hydroxylated wurtzite ZnO(0001), with 5.6 bridging OH per nm², surface Zn atom (bonded to 3 O, and to Cl of the adsorbate; 1.3 Å below the adsorbate-free surface's top heavy atom; one of 2 alike) beside reacted AlCl3 (split into AlCl2 (on O and Zn) and Cl (on Zn)), coverage 0.92 per nm² | r2SCAN ΔSCF on r2SCAN+rVV10 geometries (remark: its lab check passed, but had no case like this; the slab has an unscreened polarization field; the slab's own field lowers the top's lines by roughly 0.2 eV against the substrate's; other products may be lower) | core-level Zn 2p3/2 binding-energy shift (relative to the substrate's own line): 0.43 eV | initial-state part of the Zn 2p3/2 shift (relative to the substrate's own line): 0.34 eV
amorphous InGaZnO4 with 6.9 OH per nm², surface Zn atom (bonded to 4 O; 2.6 Å below the adsorbate-free surface's top heavy atom) beside reacted Zr(NEtMe)4 (turned into C12H33N4Zr (with H from the slab, on Ga and O)), coverage 0.43 per nm² | r2SCAN ΔSCF on r2SCAN+rVV10 geometries (remark: its lab check passed, but had no case like this; one small patch, and a learned potential made the glass; the surface is metastable, as it has a lower form; other products may be lower) | core-level Zn 2p3/2 binding-energy shift (relative to the substrate's own line): 0.25 eV | initial-state part of the Zn 2p3/2 shift (relative to the substrate's own line): 0.05 eV | final-state (screening) part of the Zn 2p3/2 shift (relative to the substrate's own line): 0.20 eV